Simulation summary

At the vdW-DF-C09 level, Mn2GeBr6 (C2/m) shows a largest spin moment on one atom of 4.482 μB. According to r²SCAN, the (110) surface of MgGa2GeO6 (C2/c) (12.9 Å film) has a calculated smallest direct gap of 2.906 eV. According to r²SCAN, cordierite (Mg2Al4Si5O18) has a lattice constant a of 9.722 Å, a lattice constant b of 17.09 Å and a lattice constant c of 9.370 Å. Experiment gives it a = 9.784, c = 9.349 Å (cordierite, powder, 298 K, on the paper's own axes). At the HSE06 level, Mg2Zn3Ga4 (Fmmm) shows a calculated band gap of 0.00 eV.